Simulation summary

Co$_{3}$Fe$_{2}$Ga in C2/m / r²SCAN / ρ: 8.544 g/cc / average nearest-neighbor distance: 2.435 angstrom / cell length a: 8.542 angstrom / b: 3.999 angstrom / unit cell dimension c: 4.914 angstrom / β (conventional cell): 124.0 degrees
Si$_{6}$TaV$_{2}$ in C222 / OFR2 / density of electronic states g(E) within roughly 0.2 eV on either side of the Fermi level: 0.470 states/eV per atom
RhGaSb in F-43m / r²SCAN / mean atomic volume: 19.2 Å^3/atom
americium oxychloride(101) in P4/nmm, 6.8 Å film / HSE (remark: doubtful) / calculated bandgap energy: 2.56 eV
CaF$_{6}$Mn in Fm-3m, Mn-site Fe, 1 in 4 / WC (remark: doubtful: it includes the strain energy of another functional's geometry) / substitution energy: 2.51 eV
molybdenum(VI) oxide-II, Mo-site Zn, 12.5% Zn / LDA / total magnetic moment per cell: 4 Bohr magnetons / largest atomic spin magnetic moment: 1.560 Bohr magnetons
PtSe$_{6}$SnV in Cm, ultrathin sheet, 1 layer / LDA (remark: doubtful) / electron affinity: 5.10 eV
GaIn$_{3}$N$_{5}$Sc in R3m, neutral vacant In site (site 2 of 3), 30-atom cell, from the pure elements / PET-OMat-S (machine-learned potential) / formation energy: 5.97 eV